First-principles data

| formula | symmetry | theory | remark | magnetic moment [μB per atom] |
|---|---|---|---|---|
| tetragonal Mn2IrAu | P4/mmm, no. 123 | PBEsol | not the ground state | 1.67 |